First-principles data

Within r2SCAN+rVV10, amorphous Zr58Ta30Si12 oxide (remark: a learned potential made the glass; this method failed its lab check; its conductivities tend to be low) is found to have a κAF at 300 K of 0.875 W m⁻¹ K⁻¹ and a thermal diffusivity (300 K) of 0.366 mm²/s.

Within r2SCAN, glassy Se0.34Te0.29Ge0.27Sb0.1 (remark: a learned potential made the glass) is found to have a static dielectric constant of 19.145.